{"formula": "gaseous RuEt(CO)2", "case": "name: dicarbonyl(ethyl)ruthenium", "xc": "ωB97M-V//ωB97X-D3(BJ)", "Ru(4d) character of the attached electron's orbital at the anion's equilibrium geometry [%]": 77, "Ru(5s) character of the attached electron's orbital at the anion's equilibrium geometry [%]": 19, "√⟨r²⟩ of the excess-electron orbital at the anion's equilibrium structure [Å]": 1.4}
{"formula": "gaseous RuF3(NH2)", "case": "name: amidotrifluororuthenium", "xc": "ωB97M-V//ωB97X-D3(BJ)", "Ru(4d) character of the attached electron's orbital at the anion's equilibrium geometry [%]": 78, "Ru(5s) character of the attached electron's orbital at the anion's equilibrium geometry [%]": 14, "F(2p) character of the attached electron's orbital at the anion's equilibrium geometry [%]": 4, "√⟨r²⟩ of the excess-electron orbital at the anion's equilibrium structure [Å]": 1.2}
{"formula": "gaseous RuCpEt", "case": "name: (cyclopentadienyl)(ethyl)ruthenium", "xc": "ωB97M-V//ωB97X-D3(BJ)", "Ru(4d) character of the attached electron's orbital at the anion's equilibrium geometry [%]": 58, "C(2p) character of the attached electron's orbital at the anion's equilibrium geometry [%]": 27, "Ru(5s) character of the attached electron's orbital at the anion's equilibrium geometry [%]": 6, "proportion of the added electron's orbital lying outside the occupied shells of the free atoms at the optimized anion geometry [%]": 5, "√⟨r²⟩ of the excess-electron orbital at the anion's equilibrium structure [Å]": 1.8}
{"formula": "gaseous Ru(allyl)(CO)", "case": "name: (allyl)(carbonyl)ruthenium", "xc": "ωB97M-V//ωB97X-D3(BJ)", "remark": "a ground state's spin is unsure", "Ru(4d) character of the attached electron's orbital at the anion's equilibrium geometry [%]": 83, "Ru(5s) character of the attached electron's orbital at the anion's equilibrium geometry [%]": 12, "√⟨r²⟩ of the excess-electron orbital at the anion's equilibrium structure [Å]": 1.4}